Calculated properties

LaAgSeTe in #14, substitutional Co on the Ag site, dopant: Co, 12.5%; mTASK; net magnetic moment of the simulation cell (spin only): 1.999 μB; maximum spin magnetic moment on a single atom: 2.037 μB
TaW3S3Se5 in Pm, neutral S vacancy (site 1 of 3), 24-atom cell, from the pure elements; r2SCAN+rVV10; energy of formation: 3.4 eV